Simulation summary

amorphous InGaZnO4 of low density (5.24 g/cm³), Ga atom (bonded to 4 O at 1.82 to 1.85 Å), defect-free, quenched sample 7
functional: r2SCAN with semicore states
remark: such values missed their lab check; a learned potential made the glass; the sign means little, as η is near 1
quadrupole coupling C_Q of ⁷¹Ga: -10.4 MHz